At the DFT-PBEsol level, a neutral $\mathrm{v_{Co}}$ center in a sheet of cobalt(III) chloride (CoCl$_{3}$) (32-atom supercell, Cl-rich conditions) (remark: doubtful) shows a formation energy E$_{f}$ of 1.30 eV.

At the DFT-HSE06 level, a NiTaGe(010) slab [#62] (7.5-Å-thick slab) shows a calculated bandgap of 0.00 eV.

At the DFT-HSE06 level, GdBiSO2 [Cm] shows a maximum site-projected spin moment of 6.847 μB.

At the DFT-PBEsol level, a neutral $\mathrm{N_{i}}$ center in GaIrY$_{2}$ [#123] (cell size N$_{atoms}$ = 32) shows an electronic DOS in a window of about ±0.4 eV centered on the Fermi energy of 0.486 states/eV per atom.

At the DFT-HSE06 level, ordered Ga$_{0.375}$Al$_{0.625}$P [#160] shows a calculated width of the largest electronic gap close to E$_{F}$ of 2.240 eV and a calculated energy of the lowest unoccupied state relative to the highest occupied state of 2.240 eV.

At the DFT-PBEsol level, a neutral $\mathrm{v_{Ca}}$ center (next to 2 Se and 4 Te) in ordered CaSe$_{0.5}$Te$_{0.5}$ [#123] (cell size N$_{atoms}$ = 32) (remark: doubtful) shows a total spin moment per cell of 0.213 μB and a maximum site-projected spin moment of 0.025 μB.

According to optB88-vdW, TiVMo2N4 [P-6m2] has an electronic DOS in a window of about ±0.4 eV centered on the Fermi energy of 0.411 states/eV per atom.

According to DFT-HSE06, In$_{2}$NaKI$_{4}$ [#10] has a calculated width of the largest electronic gap close to E$_{F}$ of 2.950 eV and a calculated energy of the lowest unoccupied state relative to the highest occupied state of 2.950 eV.